Computed values

Ca3Pd8Sb (R3m) by r2SCAN => states at the Fermi level per eV per atom of its element (Ca 3d) 0.19, states at the Fermi level per eV per atom of its element (Pd 4d) 0.57, states at the Fermi level per eV per atom of its element (Sb 5s) 0.033, states at the Fermi level per eV per atom of its element (Sb 5p) 0.88
Rb6AlSb3 (P21/m) by r2SCAN+rVV10 => electron density of states mass 0.25 m_e, effective density of conduction states at 300 K 3.1e+18 per cm³, distance to the next conduction band 0.66 eV, hole mass 1.7 m_e, hole density of states mass 1.7 m_e, effective density of valence states at 300 K 5.7e+19 per cm³
FrLuPo2 (R-3m) by r2SCAN+rVV10 => volume 40.9 Å³ per atom
CaRhPd2In4 (R-3m) by r2SCAN => interband ε2 (0.5 eV) 49, interband ε2 (0.75 eV) 35, interband ε2 (1 eV) 28, interband ε2 (1.25 eV) 22, interband ε2 (1.5 eV) 15, interband ε2 (2 eV) 12
C14H8Cl2N2O2 (P21/c) by r2SCAN+rVV10 => hole mass (along b) 24 m_e
AlIrBr6 (C2) by r2SCAN+rVV10 => nearest neighbours (Ir–Br) 2.49 Å, nearest neighbours (Al–Br) 2.50 Å
LiCdScF6 (P-31c) by HSE06 => computed least direct gap 7.76 eV, computed band gap with spin-orbit coupling 7.70 eV
Fe(OH)Br (C2/m) by r2SCAN+U+rVV10 => Curie Weiss temperature -11 K
Eu(BF4)Cl (Pmn21) by r2SCAN => mean Bader basin volume (Eu) 18.6 Å³, mean Bader basin volume (B) 1.0 Å³, mean Bader basin volume (Cl) 26.8 Å³, mean Bader basin volume (F) 13.4 Å³
BaSrSiSe4 (P21/m) by r2SCAN+rVV10 => distance to the next valence band 0.10 eV
LaGa2Al (Ama2) by r2SCAN => quadrupole coupling size (Al) 0.700 MHz, highest NQR line (Al) 0.189 MHz
Cs2EuI2Cl2 (I4/mmm) by r2SCAN+rVV10 => nearest neighbours (Eu–Cl) 2.79 Å, nearest neighbours (Eu–I) 3.21 Å, nearest neighbours (Cs–Cl) 3.75 Å
SrRuRhGe2 (I-4m2) by r2SCAN => reflectance (450 nm) 44 %, reflectance (550 nm) 43 %, reflectance (633 nm) 45 %, reflectance (650 nm) 45 %
SrCaMgAsP (Cmc21) by r2SCAN+rVV10 => field gradient Vzz (Sr) 4.08 ×10²¹ V/m², field gradient's asymmetry (Sr) 0.42, quadrupole coupling size (Sr) 30.1 MHz, highest NQR line (Sr) 4.94 MHz, field gradient Vzz (Ca) 1.94 ×10²¹ V/m², field gradient's asymmetry (Ca) 0.34
double perovskite Sr2CrSbO6 (C2/m) by HSE06 => computed band gap 3.40 eV
HfPdGa (P63/mmc) by r2SCAN => nearest neighbours (Pd–Ga) 2.57 Å, nearest neighbours (Hf–Hf) 2.94 Å
Sb2I2F11 (C2) by r2SCAN+rVV10 => mean Bader charge (Sb) 3.39 e, mean Bader charge (I) 0.49 e, mean Bader charge (F) -0.71 e
La2Cu3AgGe4 (P-4m2) by r2SCAN => field gradient Vzz (La) 3.83 ×10²¹ V/m², field gradient's asymmetry (La) 0.04, quadrupole coupling size (La) 19.1 MHz, highest NQR line (La) 4.09 MHz, field gradient Vzz (Ag) -1.73 ×10²¹ V/m², field gradient's asymmetry (Ag) 0.00
C6H6CdN4 (P-1) by r2SCAN+rVV10 => electrons per atom (filled shells, Cd 4d) 9.9, band centre from the valence band top (filled shells, Cd 4d) -6.76 eV, electrons per atom (filled shells, C 2p) 2.7, band centre from the valence band top (filled shells, C 2p) -4.23 eV, electrons per atom (filled shells, N 2p) 3.5, band centre from the valence band top (filled shells, N 2p) -3.64 eV
OsSi2 (osmium disilicide) (Cmce) by HSE06 => computed least direct gap 1.56 eV, computed band gap with spin-orbit coupling 1.40 eV, computed least direct gap with spin-orbit coupling 1.50 eV [experiment: band gap 1.4 eV (approximate, from intrinsic conduction, high-temperature resistivity)]
NaTl3In4I8 (R-3m) by r2SCAN+rVV10 => energy above hull 48 meV/atom, cohesive energy 2.57 eV/atom, density 5.41 g/cm³, formation energy with spin-orbit coupling -0.628 eV/atom
C7H4ClFO (P21/c) by r2SCAN+rVV10 shifted to the HSE06 gap => refractive index at long wavelengths 1.80, electronic permittivity 3.25, refractive index at 589 nm 1.86, birefringence at long wavelengths 0.468, birefringence at 589 nm 0.540, Abbe number 18
CaAg11Zn (C2/m) by r2SCAN => colour CIELAB (L*) 94, colour CIELAB (a*) 0.00, colour CIELAB (b*) 4, colour CIELAB (C*) 4
Tl2Ag2HfSe4 (C2/m) by r2SCAN+rVV10 => electron density of states mass 0.51 m_e, effective density of conduction states at 300 K 9.1e+18 per cm³, distance to the next conduction band 0.51 eV, hole mass 0.70 m_e, hole density of states mass 1.3 m_e, effective density of valence states at 300 K 3.8e+19 per cm³